DFT results

crystal	symmetry	functional	ΔEf [eV per atom]	measured
PbNbSe2	No. 194	r²SCAN+rVV10	-0.84	-
Zn2SnSiN4	No. 31	DFT-r2SCAN	-0.51	-
iridium diboride (IrB2)	No. 12	DFT-r2SCAN	-0.04	-
Ni13Ga3Ge6	No. 152	DFT-r2SCAN	-0.30	-
ZrAuGa	No. 187	DFT-r2SCAN	-0.68	-
Ta4InC2	Cmcm	DFT-r2SCAN	-0.34	-
Y3CoAl3	No. 12	DFT-r2SCAN	-0.40	-
DyTcFe	No. 74	DFT-r2SCAN	-0.11	-
LiSnN	No. 186	r²SCAN+rVV10	-0.30	-
strontium germanate (SrGeO3)	No. 14	DFT-r2SCAN	-2.50	-
PrCuGe2	Cmcm	DFT-r2SCAN	-0.64	-
BaIn2P2	P21/m	DFT-r2SCAN	-0.77	-
LaMg3Ir	Pnma	r²SCAN+rVV10	-0.36	-
Y4InSe6	No. 63	r²SCAN+rVV10	-1.88	-
SrPd3P2	No. 12	DFT-r2SCAN	-0.82	-
BaMn3O6	No. 12	DFT-r2SCAN	-2.30	-
YOsB2	No. 62	DFT-r2SCAN	-0.62	-
Rh2CuSb	Fm-3m	r²SCAN+rVV10	-0.31	-
SrMn4O8	No. 12	DFT-r2SCAN	-2.25	-
strontium samarium oxide (SrSm2O4)	No. 227	DFT-HSE06	-3.31	-
La(HCO2)3	R3m	r²SCAN+rVV10	-1.59	-
ScTiGe4	No. 38	DFT-r2SCAN	-0.49	-
sodium yttrium pyrophosphate (NaYP2O7)	No. 4	DFT-r2SCAN	-2.87	-
barite-type barium selenate	-	r²SCAN+rVV10	-1.93	formation enthalpy -1146.4 kJ/mol (single crystal, 298.15 K)
Pd3InSnSe2	No. 166	r²SCAN+rVV10	-0.46	-
Ga15HfSe40	No. 1	r²SCAN+rVV10	-0.49	-
SrLaAl4	No. 166	DFT-r2SCAN	-0.41	-
In3AlO6	No. 148	r²SCAN+rVV10	-2.25	-
MgZrPt6	P4/mmm	DFT-r2SCAN	-0.90	-
Mn6Au(P3O10)(P2O7)2	No. 11	r²SCAN+U	-2.33	-
Ba6Ru3O14	No. 143	DFT-r2SCAN	-2.13	-
Bi8WSb3S16Br4	No. 2	r²SCAN+rVV10	-0.46	-